First-principles data

According to DFT-PBEsol, the TiN(100)-supported Pt_4 cluster (bare support) (unreacted with the surface) (remark: the same calculation in r2SCAN+rVV10 missed its lab check; a larger cell may hold a lower, longer shape) has an energy of the heaped or upright form less the flat-lying form of -0.90 eV.